SiOCH, modeled as methylated amorphous SiO$_{2}$ with 2.8 Si-CH$_{3}$ and 1.4 OH per nm², reaction O-H* + RuCpEt(CO)2 → O-Ru(C5H5)(CO)2* + C2H6 (RuCpEt(CO)2 = dicarbonyl(cyclopentadienyl)(ethyl)ruthenium), 1.45 nm² cell, gas at 10 Pa; transition-state theory on r2SCAN+rVV10 (remark: this method missed its lab check on sticking probabilities; a lower path may exist; one patch of a glass that a learned potential made; the slab may have a lower form; with estimated vibrations); log10 of the net rate per site in s⁻¹, ignoring competing reactions (150 °C) -11.3; log10 of the net rate per site in s⁻¹, ignoring competing reactions (250 °C) -9.4; log10 of the net rate per site in s⁻¹, ignoring competing reactions (350 °C) -8.1; log10 of the net rate per site in s⁻¹, ignoring competing reactions (450 °C) -7.1